Calculated properties

B2GP-PLYP-D3(BJ)//ωB97X-D3(BJ) gives the gas-phase dissociation SiMe3(NHMe) → SiMe3 + NHMe (remark: not checked against measurements) a dissociation energy at 0 K of 4.31 eV.

ωB97M-V//ωB97X-D3(BJ) predicts that the dissociation of gaseous GeH(OH) into GeH and OH (remark: not checked against measurements) has a dissociation energy at 0 K of 4.24 eV.